Compound	Space group	Case	Method	Remark	Result
fcc Cu(111) with one substitutional Si atom per cell in its top layer	-	89 Å² surface cell	r2SCAN	-	mean Cu-Si bond length between added atoms and substrate 2.51 Å
vitreous Hf<sub>2</sub>Si<sub>2</sub>O<sub>5</sub>N<sub>2</sub>	-	reaction Si-N + HF → Si-F + H-N of one molecule with one Si-N bond, at one 1.78 Å bond picked for a low transition state and for a low product, with the attacked Si bonded to 3 O and 1 N, and the leaving N to 3 Si at angles of 116° and 120° to the bond	r2SCAN on r2SCAN+rVV10 geometries	the same calculation in r2SCAN+rVV10 missed its lab check on reaction energies; a learned potential made the glass; the search is unsure in glasses with a metal; the molecule splits at another bond first	reaction energy relative to the gas-phase molecule and the pristine glass (negative = exothermic) -2.45 eV
gaseous NbCl5(NH3)⁺	-	doublet, cation of: amminepentachloroniobium	ωB97X-D3(BJ)	-	vibrational zero-point energy 1.274 eV
RuAl	No. 221	isolated 0.21 nm thick (110) slab, 1 atomic layer	r2SCAN	magnetic here, unlike the bulk, perhaps spuriously	maximum atomic magnetic moment 1.55 μ_B; minimum local magnetic moment (negative if antiparallel to the largest) -0.05 μ_B; signed sum of atomic magnetic moments in the 2-atom cell 1.50 μ_B